| crystal | space group | method | modulus of rigidity (G) [GPa] | elastic modulus (E) [GPa] | lateral contraction ratio ν | mass density [g/cc] | bulk modulus [GPa] | universal anisotropy index A^U |
|---|---|---|---|---|---|---|---|---|
| monoclinic Ca2ZnGa3 | Cm, no. 8 | r2SCAN | 42.4 | 102 | 0.20 | 4.73 | 55.8 | 0.23 |